{"compound": "Hf₂Zr₂CN₃", "space_group": "P3̄m1", "system": "(112̄0) facet, 6.3 Å film", "method": "DFT (LDA)", "remark": "doubtful: it includes the strain energy of another functional's geometry", "E_surf [J/m^2]": 3.32}
{"compound": "CoCu", "space_group": "P2/m", "system": "(001) facet, 6.1 Å film", "method": "MEAM (force field)", "E_surf [J/m^2]": 1.41}
{"compound": "In₂GaPAs₂", "space_group": "P3m1", "system": "(112̄0) facet, 6.2 Å film", "method": "DFT-PBEsol", "E_surf [J/m^2]": 0.65}
{"compound": "α-WB", "space_group": "I41/amd", "system": "(110) surface, 6.7 Å film", "method": "DFT-r2SCAN", "remark": "doubtful: it includes the strain energy of another functional's geometry", "E_surf [J/m^2]": 2.46}